Calculated properties

We ran r2SCAN on Pt_Ta in tantalum heminitride (Ta2N) (space group P-31m, No. 162) (rich limits from the elemental reference phases or the onset of spontaneous vacancy formation, neglecting secondary compound phases) (remark: not checked against measurements) and found that its solution energy (Ta-rich, Pt from bulk Pt) is 2.45 eV and its solution energy (N-rich, Pt from bulk Pt) is 0.90 eV. When the etch reaction CdF2(s) + HBr(g) → CdFBr(g) + HF(g) of CdF2(s) (space group Fm-3m) is calculated with ωB97M-V//r²SCAN+rVV10 (remark: only r2SCAN+rVV10 has a lab check's verdict), the overall reaction energy per atom removed is 2.07 eV. When a Ga atom (bonded to 5 O; 3.90 Å from the defect) at an O vacancy with one H 2.2 Å away (charge -1; as H on metal; the missing O was bonded to 3 Ga; the metals nearest to the vacant site are Ga at 1.5 Å, Ga at 1.6 Å, Ga at 2.2 Å, In at 3.2 Å and Ga at 3.4 Å) in amorphous In-Ga-O with In:Ga = 1:5 is calculated with r2SCAN (remark: such values missed their lab check; a learned potential made the glass; metals trap two of the electrons, and in HSE06 such forms are almost never as stable as charge +1), the quadrupole coupling C_Q of ⁷¹Ga is -16.5 MHz and the field-gradient asymmetry η is 0.85. When a vacancy of B in h-BN (space group P63/mmc) (net spin 2 μB at charge -1 and 1 μB at charge -2) is calculated with r2SCAN (remark: such energies were too low in their lab check), the vertical emission energy if radiative (electron capture at charge -1) is 0.61 eV, the vertical photoionization energy (electron release from charge -2) is 2.70 eV, the vertical emission energy if radiative (hole capture at charge -2) is 2.08 eV and the vertical photoionization energy (hole release from charge -1) is 4.18 eV.